## Sr2Pt3LiSb4 (P-4m2)
GGA-PBEsol results
remark: without LO-TO splitting
ω_max(Γ): 367 cm⁻¹

## Sr2IrRhZn4 (Amm2)
GGA-PBEsol results
remark: without LO-TO splitting
ω_max(Γ): 207 cm⁻¹

## LaHfBiO6 (P312)
GGA-PBEsol results
remark: without LO-TO splitting
ω_max(Γ): 631 cm⁻¹

## Pt7Al (Fm-3m)
EAM (force field) results
remark: without LO-TO splitting
ω_max(Γ): 282 cm⁻¹

## CrFe2Ru (I4/mmm)
GGA-PBEsol results
remark: doubtful; without LO-TO splitting
ω_max(Γ): 248 cm⁻¹

## Al3Te2Se2 (C2/m)
GGA-PBEsol results
remark: without LO-TO splitting
ω_max(Γ): 331 cm⁻¹

## SrLi2Pt (Cmcm)
PET-OMat-S (machine-learned potential) results
remark: without LO-TO splitting
ω_max(Γ): 386 cm⁻¹

## plutonium monosilicide (Pm-3m)
r²SCAN results
remark: doubtful; without LO-TO splitting
ω_max(Γ): 199 cm⁻¹

## Ag2Te3 (Immm)
GGA-PBEsol results
remark: without LO-TO splitting
ω_max(Γ): 157 cm⁻¹

## Rb2NaBi (P6_3/mmc)
DFT-LDA results
remark: without LO-TO splitting
ω_max(Γ): 145 cm⁻¹

## Mg4PtCu3 (P4/mmm)
SevenNet-0 (machine-learned potential) results
remark: without LO-TO splitting
ω_max(Γ): 283 cm⁻¹

## GeSc2Te4 (I-4m2)
GGA-PBEsol results
remark: without LO-TO splitting
ω_max(Γ): 218 cm⁻¹